Simulation summary

At the HSE06 level, MoWO6 (P3) (1:1 superlattice) shows a density of 6.405 g/cm^3, an average distance from each atom to its closest neighbor of 1.769 Å, a cell parameter a of 4.940 Å, a lattice parameter c of 4.610 Å and an average bond length from Mo to its 3 closest atoms of 1.758 Å.
At the r2SCAN level, LaAgIn3 (I4mm) shows a density of 7.668 g/cm^3, an average distance from each atom to its closest neighbor of 2.857 Å, a cell parameter a of 4.590 Å, a lattice parameter c of 12.15 Å and an average bond length from Ag to its 5 closest atoms of 2.747 Å.
At the r²SCAN+D3(BJ) level, NbSe2 (R-3m) shows a density of 6.223 g/cm^3, an average distance from each atom to its closest neighbor of 2.598 Å, a cell parameter a of 3.474 Å, a lattice parameter c of 19.21 Å and an average bond length from Se to its 3 closest atoms of 2.598 Å. In the lab, NbSe2 (hexagonal, P63/mmc) shows a density of 6.3 g/cm³ (298 K).
At the r²SCAN+D3(BJ) level, Zr2Sn2S5Se2Te (P3m1) (2 + 2 superlattice) shows a density of 4.839 g/cm^3, an average distance from each atom to its closest neighbor of 2.625 Å, a cell parameter a of 3.745 Å, a lattice parameter c of 24.46 Å, an average bond length from Sn to its 6 closest atoms of 2.667 Å and an average bond length from Zr to its 6 closest atoms of 2.630 Å.
At the r2SCAN level, MnV2Mo (Immm) shows a density of 8.018 g/cm^3, an average distance from each atom to its closest neighbor of 2.532 Å, a cell parameter a of 2.968 Å, a lattice constant b of 4.255 Å, a lattice parameter c of 8.290 Å and an average bond length from Mn to its 14 closest atoms of 2.741 Å.
According to PBEsol, FeNiPd3Au (Pmma) (2:2 superlattice) has a density of 12.56 g/cm^3, an average distance from each atom to its closest neighbor of 2.617 Å, a cell parameter a of 11.47 Å, a lattice constant b of 3.787 Å, a lattice parameter c of 7.678 Å and an average bond length from Fe to its 12 closest atoms of 2.685 Å.
According to r2SCAN, MgAgHf2Zr2Pd2 (P4mm) (1:1 superlattice) has a density of 9.453 g/cm^3, an average distance from each atom to its closest neighbor of 2.852 Å, a cell parameter a of 3.331 Å, a lattice parameter c of 14.01 Å, an average bond length from Mg to its 13 closest atoms of 3.111 Å and an average bond length from Ag to its 13 closest atoms of 3.037 Å.
At the PBEsol level, Zr2CuRh (Cmmm) (1 + 1 superlattice) shows a density of 8.512 g/cm^3, an average distance from each atom to its closest neighbor of 2.800 Å, a cell parameter a of 6.554 Å, a lattice constant b of 6.557 Å, a lattice parameter c of 6.335 Å and an average bond length from Rh to its 13 closest atoms of 2.972 Å.